Within GGA-PBEsol, InCuBeSe₃ [Cm, #8] (remark: doubtful) is found to have a hole effective mass mh* harmonically averaged over directions of 0.180 m_0.
RbSnInBr6 [P312] was studied in GGA-PBEsol (remark: doubtful), where its hole effective mass mh* harmonically averaged over directions equals 5.304 m_0.
Within r²SCAN, YGaP2 [P-4m2] is found to have a hole effective mass mh* harmonically averaged over directions of 0.703 m_0.
Within rMGGAC, HfLa₂MgO₆ [R3, #146] is found to have a hole effective mass mh* harmonically averaged over directions of 1.206 m_0.
Within r²SCAN, indium orthophosphate (InPO₄) [I-4, #82] (remark: doubtful) is found to have a hole effective mass mh* harmonically averaged over directions of 4.328 m_0.
ScBa₂AsS₂O₄ [I4/mmm, #139] was studied in GGA-PBEsol, where its hole effective mass mh* harmonically averaged over directions equals 0.633 m_0 and its highest Gamma-point phonon wavenumber of the calculated cell equals 534.9 cm⁻¹.
KBa2O6At [R-3] was studied in LAK, where its hole effective mass mh* harmonically averaged over directions equals 2.281 m_0.
Within GGA-PBEsol, WMoKCs₃O₈ [P3m1, #156] (remark: doubtful) is found to have a hole effective mass mh* harmonically averaged over directions of 4.461 m_0.
CsK2In2I5 [C2/m] was studied in GGA-PBEsol, where its hole effective mass mh* harmonically averaged over directions equals 1.503 m_0, its shear modulus (VRH average) equals 5.68 GPa, its E_Hill equals 14.94 GPa, its highest Gamma-point phonon wavenumber of the calculated cell equals 112.2 cm⁻¹, its mixing enthalpy with respect to C2/m Cs₃In₂I₅ and C2/m K₃In₂I₅ equals 3.535 meV atom⁻¹ and its Poisson's ratio from the Hill-averaged bulk and shear moduli equals 0.316.
Within r2SCAN+rVV10, Ti₂SSeTe₂ [R3m, #160] is found to have a hole effective mass mh* harmonically averaged over directions of 1.290 m_0.
magnesium gallium selenide (MgGa₂Se₄) [I-42m, #121] was studied in r²SCAN, where its hole effective mass mh* harmonically averaged over directions equals 0.697 m_0.
Mg2ZnSe2Te [I-4m2] was studied in r2SCAN+SOC, where its hole effective mass mh* harmonically averaged over directions equals 0.430 m_0.
C3A (Ca₃Al₂O₆) [I4/mmm, #139] was studied in DFT-LDA, where its hole effective mass mh* harmonically averaged over directions equals 1.011 m_0.
Within r²SCAN, KInS2 [R3m] (remark: doubtful) is found to have a hole effective mass mh* harmonically averaged over directions of 0.836 m_0.
Within DFT-LDA, Sn₃MgO₄ [Pmm2, #25] (remark: doubtful: the gap is so narrow that the bands may be inverted) is found to have a hole effective mass mh* harmonically averaged over directions of 0.559 m_0.
Rb2SiP2 [Ibam] was studied in r2SCAN+D3(BJ), where its hole effective mass mh* harmonically averaged over directions equals 0.852 m_0.
Bi₂BeKCs₃ [R3m, #160] was studied in GGA-PBEsol, where its hole effective mass mh* harmonically averaged over directions equals 1.403 m_0, its shear modulus (VRH average) equals 4.80 GPa, its E_Hill equals 12.57 GPa, its highest Gamma-point phonon wavenumber of the calculated cell equals 649.5 cm⁻¹, its mixing enthalpy with respect to R-3m Cs₄BeBi₂ and R-3m K₄BeBi₂ equals 10.85 meV atom⁻¹ and its Poisson's ratio from the Hill-averaged bulk and shear moduli equals 0.310.
K2Li2Cd2Se3S [C2] was studied in r2SCAN+D3(BJ), where its hole effective mass mh* harmonically averaged over directions equals 0.605 m_0.
Within GGA-PBEsol, Ca2GeTe2F2 [P-4m2] is found to have a hole effective mass mh* harmonically averaged over directions of 0.547 m_0.
Within MGGAC, Ge₂BiSbS₅ [Cm, #8] is found to have a hole effective mass mh* harmonically averaged over directions of 0.512 m_0.
Within DFT-LDA, As₂S₂Se [R3m, #160] is found to have a hole effective mass mh* harmonically averaged over directions of 0.337 m_0.
TiKCsF₆ [P312, #149] was studied in GGA-PBEsol (remark: doubtful), where its hole effective mass mh* harmonically averaged over directions equals 3.656 m_0.
Within MGGAC, Ca₃Al₃Si₂NbO₁₄ [P321, #150] (remark: doubtful) is found to have a hole effective mass mh* harmonically averaged over directions of 3.073 m_0.
TiZrHfS₆ [Cm, #8] was studied in rVV10, where its hole effective mass mh* harmonically averaged over directions equals 0.647 m_0 and its highest Gamma-point phonon wavenumber of the calculated cell equals 333.9 cm⁻¹.